Calculated properties

Compound & System & Method & Remark & Stable defect charge at EF − EV = 0, with EV that of a-InGaZnO4 [e] & q at EF = E_CBM of amorphous InGaZnO4 [e] \\
\hline
N on O's site near the interface of amorphous SiO2 on amorphous InGaZnO4 (model 2) & 1.8 Å into the amorphous SiO2 from interface 1 & DFT-r2SCAN & one site in one model; shallow levels aren't counted & 2 & 0.00 \\